Calculated properties

Task: estimate the rev-vdW-DF2//r²SCAN+rVV10 result for the reaction H(surface) + 1/2 Cl2(g) → Cl(surface) + 1/2 H2(g) on 4H-SiC(000-1), with one H on each top C atom, after replacing 6.1 H per nm² by Cl (0.98 nm² cell) (remark: r2SCAN+rVV10 missed its lab check on metals; on the hexagonally stacked one of this polytype's two terraces).
Answer: average reaction energy from zero to this coverage -0.05 eV

Q: What does rev-vdW-DF2//r²SCAN+rVV10 give for the reaction H(surface) + HCl(g) → Cl(surface) + H2(g) on partially Cl-substituted Ge(110):H (one H per top Ge atom, 0.7 H nm⁻² exchanged for Cl) (A = 1.36 nm² per surface cell) (remark: r2SCAN+rVV10 missed its lab check on metals)?
A: The average reaction energy from zero to this coverage is -0.77 eV.